First-principles data

At the GGA-PBEsol level, Hf2NiCu3Al2(11-20) surface (space group #156) (6.2-Å-thick slab) shows a work function Φ of 4.63 eV. At the BEEF-vdW level, Ba3Ca4(101) surface (space group #139) (9.2-Å-thick slab) shows a work function Φ of 2.73 eV.